First-principles data

At the DFT-PBEsol level, InRhTa4 (space group I422) shows a volumetric mass density of 14.66 g/cm3, an avg. NN distance r_NN of 2.691 angstrom, a cell parameter a of 6.445 angstrom, a lattice parameter c of 5.137 angstrom and an average In-site bond length (10 nearest neighbors) of 2.727 angstrom.
At the DFT-PBEsol level, Al2FeMn (space group P4/mmm) shows a volumetric mass density of 5.687 g/cm3, an avg. NN distance r_NN of 2.469 angstrom, a cell parameter a of 2.851 angstrom, a lattice parameter c of 5.918 angstrom and an average Mn-site bond length (8 nearest neighbors) of 2.568 angstrom.